{"formula": "monoclinic NaZn2InS4", "sg": "Cm", "xc": "r2SCAN meta-GGA", "θD^el [K]": 226.4}
{"formula": "Ca2SnGeSe4", "sg": "P2/m", "case": "neutral Se vacancy (next to 3 Ca, 2 Ge and 1 Sn), 32-atom cell, from the pure elements", "xc": "optB88-vdW", "E_f [eV]": 3.17}